According to DFT-r2SCAN, TlAgCaF6 (P42nm) has a Tl 6s PDOS per atom integrated over occupied states of 0.6, an occupied Tl 6s band center relative to the valence band maximum of -6.90 eV, a Tl 6p PDOS per atom integrated over occupied states of 0.5, an occupied Tl 6p band center relative to the valence band maximum of -4.83 eV, an Ag 4d PDOS per atom integrated over occupied states of 9.9 and an occupied Ag 4d band center relative to the valence band maximum of -0.75 eV.

According to DFT-r2SCAN, Zr12CuAl3 (P4/mmm) has an electronic DOS at the Fermi energy of 0.92 per eV per atom.

According to r²SCAN+rVV10, Cs2MnTiSe4 (Fddd) has an avg. Bader charge (Cs) of 0.82 e, an avg. Bader charge (Mn) of 1.04 e, an avg. Bader charge (Ti) of 1.65 e and an avg. Bader charge (Se) of -1.08 e.

According to r²SCAN+U, tetragonal Na<sub>2</sub>WF<sub>6</sub> (P4<sub>2</sub>/mnm) has an energy above the hull (EAH) of 0.0 meV/atom and a theoretical density of 4.49 g/cc.

At the DFT-r2SCAN level, orthorhombic YCo<sub>2</sub>Si<sub>4</sub> (Pnma) shows an Y 4d PDOS per atom integrated over occupied states of 2.6, an occupied Y 4d band centre relative to E<sub>F</sub> of -3.58 eV, a Co 3d PDOS per atom integrated over occupied states of 8.1, an occupied Co 3d band centre relative to E<sub>F</sub> of -2.16 eV, a Si 3p PDOS per atom integrated over occupied states of 2.7 and an occupied Si 3p band centre relative to E<sub>F</sub> of -4.20 eV.

At the r²SCAN shifted to the HSE06 gap level, orthorhombic zirconium titanate (ZrTiO<sub>4</sub>) (Cmmm) shows a n<sub>a</sub>(589 nm) of 2.31, a refractive index n along [010] at λ = 589 nm of 2.24 and a c-axis refractive index at 589 nm of 2.43. In the lab, ZrTiO4 (Pbcn) shows a refractive index of 2.2 (film, at 500 nm).

According to DFT-r2SCAN, tetragonal TaNb<sub>2</sub>Sn (P4/mmm) has a ρ × λ (worst axis) of 17.6 ×10⁻¹⁶ Ω m².

According to DFT-r2SCAN, tetragonal SrPaNb<sub>2</sub>O<sub>8</sub> (I-4) has an E<sub>f</sub> of -3.27 eV per atom.

At the r²SCAN+rVV10 level, trigonal BaPbCdBr<sub>6</sub> (P-31c) shows an atomic volume of 36.1 Å³/atom.

According to r²SCAN+rVV10, trigonal TlBaPuCl<sub>6</sub> (P-31c) has a separation of the two highest valence bands in the VBM spin channel of 0.00 eV and an energy distance to the opposite-spin VBM of 1.66 eV.

According to DFT-r2SCAN, tetragonal Hf<sub>2</sub>RhCu<sub>3</sub> (P4mm) has an electronic DOS at the Fermi energy of 0.41 per eV per atom.

At the DFT-r2SCAN level, Nb4Zn5 (I4/mmm) shows a reflectivity for light of wavelength 450 nm of 50 %, a reflectivity for light of wavelength 550 nm of 51 %, a reflectivity for light of wavelength 633 nm of 50 % and a reflectivity for light of wavelength 650 nm of 51 %.